DFT results

Cu2Al2Se3S in C2
functional: r2SCAN meta-GGA
shortest Al–S bond length: 2.28 Å
shortest Cu–S bond length: 2.28 Å
shortest Al–Se bond length: 2.39 Å

Rb2NiF6 in Fm-3m
functional: r2SCAN+U
shortest Ni–F bond length: 1.78 Å
shortest Rb–F bond length: 2.99 Å

FePO4 in Pna21
functional: r2SCAN+U
shortest P–O bond length: 1.53 Å
shortest Fe–O bond length: 1.86 Å

La3Ta2N5Se2 in I4/mmm
functional: r2SCAN meta-GGA
shortest Ta–N bond length: 1.95 Å
shortest La–N bond length: 2.68 Å
shortest Ta–Se bond length: 2.89 Å

NiAsO3 in P1
functional: r2SCAN+U
shortest As–O bond length: 1.67 Å
shortest Ni–O bond length: 1.99 Å

melilite-type Y2Be2SiO7
functional: r2SCAN meta-GGA
shortest Be–O bond length: 1.56 Å
shortest Si–O bond length: 1.63 Å
shortest Y–O bond length: 2.25 Å

SrI3 in P-1
functional: r2SCAN+rVV10
nearest-neighbour I–I distance: 2.90 Å
shortest Sr–I bond length: 3.25 Å

BaGa2O4 in Ama2
functional: r2SCAN meta-GGA
shortest Ga–O bond length: 1.84 Å
shortest Ba–O bond length: 2.68 Å

MgZr4N5 in I4/m
functional: r2SCAN meta-GGA
shortest Mg–N bond length: 2.25 Å
shortest Zr–N bond length: 2.26 Å

Ti4V2O9 in Cc
functional: r2SCAN+U
shortest Ti–O bond length: 1.89 Å
shortest V–O bond length: 2.08 Å

SnMoO4 in I41md
functional: r2SCAN meta-GGA
shortest Mo–O bond length: 2.01 Å
shortest Sn–O bond length: 2.04 Å

Tl2SiF6 in Fm-3m
functional: r2SCAN meta-GGA
shortest Si–F bond length: 1.70 Å
shortest Tl–F bond length: 3.01 Å

Sr3CaMnO6 in R-3c
functional: r2SCAN+U
shortest Mn–O bond length: 1.95 Å
shortest Ca–O bond length: 2.31 Å
shortest Sr–O bond length: 2.58 Å

CuIn2PSe2 in I-4m2
functional: r2SCAN+rVV10
shortest Cu–Se bond length: 2.42 Å
shortest In–P bond length: 2.54 Å

MnSbO in P4/nmm
functional: r2SCAN+rVV10
shortest Mn–O bond length: 2.02 Å
shortest Mn–Sb bond length: 2.84 Å

wurtzite GeSi in P63mc
functional: r2SCAN meta-GGA
shortest Ge–Si bond length: 2.40 Å

VMoF6 in R-3
functional: r2SCAN+U
shortest V–F bond length: 1.94 Å
shortest Mo–F bond length: 2.06 Å

Ba2H3I in P-3m1
functional: r2SCAN meta-GGA
shortest Ba–H bond length: 2.63 Å
nearest-neighbour H–H distance: 2.85 Å
shortest Ba–I bond length: 3.65 Å

Ca2PO3N in Pnma
functional: r2SCAN meta-GGA
shortest P–O bond length: 1.56 Å
shortest P–N bond length: 1.57 Å
shortest Ca–O bond length: 2.23 Å

Ge2MoO6 in C2/c
functional: r2SCAN+U
shortest Ge–O bond length: 1.73 Å
shortest Mo–O bond length: 1.94 Å

PtCr2O8 in C2/m
functional: r2SCAN+rVV10
shortest Cr–O bond length: 1.56 Å
shortest Pt–O bond length: 1.95 Å

Mg4ZnSe5 in R3m
functional: r2SCAN+rVV10
shortest Zn–Se bond length: 2.45 Å
shortest Mg–Se bond length: 2.55 Å

AgSnO(PO4) in C2/c
functional: r2SCAN meta-GGA
shortest P–O bond length: 1.54 Å
shortest Sn–O bond length: 1.95 Å
shortest Ag–O bond length: 2.23 Å

wadeite (K2ZrSi3O9)
functional: r2SCAN meta-GGA
shortest Si–O bond length: 1.60 Å
shortest Zr–O bond length: 2.09 Å
shortest K–O bond length: 2.81 Å

ZnHfN2 in I41/amd
functional: r2SCAN meta-GGA
shortest Hf–N bond length: 2.18 Å
shortest Zn–N bond length: 2.18 Å

GaCr3VSe8 in R3m
functional: r2SCAN meta-GGA
shortest Ga–Se bond length: 2.42 Å
shortest V–Se bond length: 2.43 Å
shortest Cr–Se bond length: 2.48 Å

Na3MoO3F3 in R3
functional: r2SCAN meta-GGA
shortest Mo–O bond length: 1.75 Å
shortest Mo–F bond length: 2.12 Å
shortest Na–F bond length: 2.25 Å

BaSrCu2Se2F2 in P4mm
functional: r2SCAN meta-GGA
shortest Sr–F bond length: 2.48 Å
shortest Cu–Se bond length: 2.51 Å
shortest Ba–F bond length: 2.63 Å

Na8SnP4 in Fd-3m
functional: r2SCAN meta-GGA
shortest Sn–P bond length: 2.55 Å
shortest Na–Sn bond length: 2.94 Å
shortest Na–P bond length: 2.95 Å

AgMgPO4 in I-4
functional: r2SCAN meta-GGA
shortest P–O bond length: 1.54 Å
shortest Mg–O bond length: 1.94 Å
shortest Ag–O bond length: 2.40 Å

AgZn2GaTe4 in I-42m
functional: r2SCAN+rVV10
shortest Ga–Te bond length: 2.62 Å
shortest Zn–Te bond length: 2.64 Å
shortest Ag–Te bond length: 2.75 Å

Zn3N2 in Ia-3
functional: r2SCAN meta-GGA
shortest Zn–N bond length: 1.99 Å